crystal, space group, case, method, remark, result
SrFe2P4, I4/mmm, "Cu_Fe, 1 out of 8", DFT-PBEsol, "doubtful: the average over energy may be far from the value at the Fermi level itself, and can even change the other way", density of states within about 0.4 eV of the Fermi level 0.562 states/eV per atom
LaAuGa5, P4/mmm, -, WC, -, density of states within about 0.4 eV of the Fermi level 0.407 states/eV per atom
Fe3Co4NiB4, Cmm2, -, TM, -, density of states within about 0.4 eV of the Fermi level 0.720 states/eV per atom; spin polarisation near the Fermi level -39.33 %; largest spin moment on one atom 2.223 μB
Sr2CoPdN, P4/mmm, "Hf_Sr, 1 out of 12", DFT-HSE06, -, density of states within about 0.4 eV of the Fermi level 0.331 states/eV per atom
Ca3HfPd4, P4/mmm, -, DFT-PBEsol, doubtful, density of states within about 0.4 eV of the Fermi level 0.508 states/eV per atom
Mo3Se3I, R-3, "Se_I⁰, 28-site supercell", DFT-r2SCAN, -, density of states within about 0.4 eV of the Fermi level 0.523 states/eV per atom
ScCu2Al3, P6/mmm, -, r2SCAN+SOC, -, density of states within about 0.4 eV of the Fermi level 0.280 states/eV per atom
YNi5B2, Immm, "Va_B⁰, 32-site supercell", DFT (LDA), -, density of states within about 0.4 eV of the Fermi level 0.602 states/eV per atom
TiMoB4, P6/mmm, "C_B, 1 out of 16", DFT-PBEsol, -, density of states within about 0.4 eV of the Fermi level 0.363 states/eV per atom
WRu3Si2, P4/mmm, "Ge_Si, 25% Ge doping", BLYP, -, density of states within about 0.4 eV of the Fermi level 0.449 states/eV per atom
CoPdAu2In, P3m1, "neutral In-on-Au antisite (11-fold site), 30-atom cell", DFT-PBEsol, -, density of states within about 0.4 eV of the Fermi level 0.943 states/eV per atom; spin polarisation near the Fermi level -0.32 %; net spin moment of the cell 0.422 μB; largest spin moment on one atom 1.889 μB
V7Ru, Im-3m, "Nb_V (next to 8 V), 1 out of 28", r2SCAN+rVV10, -, density of states within about 0.4 eV of the Fermi level 1.241 states/eV per atom
Sr4RuFeO8, Cmmm, -, DFT-r2SCAN, -, density of states within about 0.4 eV of the Fermi level 0.098 states/eV per atom; spin polarisation near the Fermi level 52.37 %; largest spin moment on one atom 3.888 μB
In4GaAsSb4, R3m, "Va_Sb⁰ (site 2 of 4), 30-site supercell", DFT-PBEsol, -, density of states within about 0.4 eV of the Fermi level 0.148 states/eV per atom
Ca6AuZn5, C2/m, "Al_Zn (next to 8 Ca), 1 out of 15", DFT-r2SCAN, -, density of states within about 0.4 eV of the Fermi level 0.598 states/eV per atom
HfPd6Al, P4/mmm, "Zn_Pd (next to 4 Hf and 8 Pd), 1 out of 24", BEEF-vdW, -, density of states within about 0.4 eV of the Fermi level 0.198 states/eV per atom
CaRhAl5, P4/mmm, "Zr_Ca, 1 out of 4", DFT-HSE06, -, density of states within about 0.4 eV of the Fermi level 0.245 states/eV per atom
La2Pd6B, R-3m, "C_B, 1 out of 4", DFT-HSE06, -, density of states within about 0.4 eV of the Fermi level 0.254 states/eV per atom
ordered Ta2.5Nb0.5Rh, P-4m2, "Ti_Nb, 1 out of 4", optB88-vdW, -, density of states within about 0.4 eV of the Fermi level 0.704 states/eV per atom
Ca2Ag, I4/mmm, "Mg_Ag, 1 out of 9", DFT-PBEsol, -, density of states within about 0.4 eV of the Fermi level 0.855 states/eV per atom
BaSrRu2O6, Imm2, -, optB88-vdW, -, density of states within about 0.4 eV of the Fermi level 0.620 states/eV per atom; spin polarisation near the Fermi level -5.69 %; largest spin moment on one atom 1.009 μB
TaNiGe, P-62m, "Ni_Ta⁰, 27-site supercell", DFT (LDA), -, density of states within about 0.4 eV of the Fermi level 0.680 states/eV per atom
Si6C, R3m, "C_Si⁰ (site 5 of 12), 42-site supercell", HISS, -, density of states within about 0.4 eV of the Fermi level 0.012 states/eV per atom
TaW2MoSi8, C2/m, -, DFT-r2SCAN, -, density of states within about 0.4 eV of the Fermi level 0.197 states/eV per atom